First-principles data

compound, case, theory, remark, result
a-InGaZnO4 (cooling rate 270 K/ps), "In atom (bonded to 4 O; 3.42 Å from the defect) at interstitial H (charge +1; as a hydroxyl; nearest metals Zn at 2.4 Å, Zn at 2.5 Å, Ga at 2.6 Å, In at 2.8 Å and Zn at 2.8 Å)", DFT (r2SCAN), "such values missed their lab check, which had only other elements; a learned potential made the glass; includes a lasting rearrangement of the glass", ¹¹⁵In quadrupolar coupling constant C_Q 149 MHz; η_Q 0.38
amorphous In-Ga-Zn-O (In:Ga:Zn = 2:1:1), "In atom (bonded to 6 O; 3.89 Å from the defect) at an O vacancy (charge +2; the missing O was bonded to 1 In, 1 Ga and 2 Zn; nearest metals Zn at 1.9 Å, In at 2.4 Å, Zn at 2.8 Å, Ga at 2.8 Å and Ga at 3.6 Å)", HSE06 on r2SCAN geometries, "such values missed their lab check, which had only other elements; a learned potential made the glass; includes a lasting rearrangement of the glass", ¹¹⁵In quadrupolar coupling constant C_Q -199 MHz
amorphous In2O3, "In atom (bonded to 4 O; 3.98 Å from the defect) at an O vacancy holding two H (charge 0; as two H on metals; the missing O was bonded to 4 In; nearest metals In at 2.0 Å, In at 2.2 Å, In at 2.3 Å, In at 2.6 Å and In at 3.7 Å)", HSE06 on r2SCAN geometries, "such values missed their lab check, which had only other elements; a learned potential made the glass; the sign means little, as η is near 1", ¹¹⁵In quadrupolar coupling constant C_Q 95 MHz
amorphous In-Ga-Zn-O (In:Ga:Zn = 10:1:1), "In atom (bonded to 5 O at 2.05 to 2.20 Å), defect-free, quenched sample 2", LAK on r2SCAN geometries, "such values missed their lab check, which had only other elements; a learned potential made the glass; the sign means little, as η is near 1", ¹¹⁵In quadrupolar coupling constant C_Q 212 MHz
amorphous In-Ga-Zn-O (In:Ga:Zn = 2:1:2), "In atom (bonded to 5 O; 3.59 Å from the defect) at an O vacancy holding one H (charge +1; as H on metal; the missing O was bonded to 1 In, 1 Ga and 1 Zn; nearest metals Ga at 1.8 Å, Zn at 1.9 Å, In at 2.2 Å, In at 3.5 Å and Ga at 3.5 Å)", LAK on r2SCAN geometries, "such values missed their lab check, which had only other elements; a learned potential made the glass", ¹¹⁵In quadrupolar coupling constant C_Q -159 MHz
amorphous In-Ga-Zn-O (In:Ga:Zn = 2:2:1), "In atom (bonded to 5 O; to 6 O without the defect; 2.55 Å from the defect) at interstitial H (charge -1; as a hydroxyl; nearest metals Ga at 2.4 Å, In at 2.6 Å, In at 2.6 Å, In at 2.6 Å and In at 2.9 Å)", DFT (r2SCAN), "such values missed their lab check, which had only other elements; a learned potential made the glass; it may ionize in a larger cell; metals trap two of the electrons, and in HSE06 such forms are almost never as stable as charge +1", ¹¹⁵In quadrupolar coupling constant C_Q 141 MHz; η_Q 0.27
amorphous In-Ga-Zn oxide (In:Ga:Zn = 4:1:1), "In atom (bonded to 6 O; to 5 O without the defect; 3.32 Å from the defect) at an O vacancy (charge +2; the missing O was bonded to 3 In and 1 Zn; nearest metals In at 2.4 Å, In at 2.6 Å, Zn at 2.6 Å, In at 2.7 Å and In at 3.3 Å)", HSE06 on r2SCAN geometries, "such values missed their lab check, which had only other elements; a learned potential made the glass", ¹¹⁵In quadrupolar coupling constant C_Q 236 MHz
"indium zinc oxide (amorphous, 5 In per 1 Zn)", "In atom (bonded to 4 O; 3.88 Å from the defect) at an O vacancy holding two H (charge +2; as one H on metal and a hydroxyl; the missing O was bonded to 4 In and 1 Zn; nearest metals Zn at 2.0 Å, In at 2.3 Å, In at 2.6 Å, In at 2.7 Å and In at 2.8 Å)", LAK on r2SCAN geometries, "such values missed their lab check, which had only other elements; a learned potential made the glass", ¹¹⁵In quadrupolar coupling constant C_Q 316 MHz
amorphous In-Ga-Zn-O (In:Ga:Zn = 3:1:2), "In atom (bonded to 5 O at 2.01 to 2.59 Å), defect-free, quenched sample 2", LAK on r2SCAN geometries, "such values missed their lab check, which had only other elements; a learned potential made the glass", ¹¹⁵In quadrupolar coupling constant C_Q -317 MHz
"indium gallium oxide (amorphous, 3 In per 1 Ga)", "In atom (bonded to 6 O at 2.08 to 2.34 Å) (the higher in coupling of 2 such), defect-free, quenched sample 4", LAK on r2SCAN geometries, "such values missed their lab check, which had only other elements; a learned potential made the glass", ¹¹⁵In quadrupolar coupling constant C_Q 155 MHz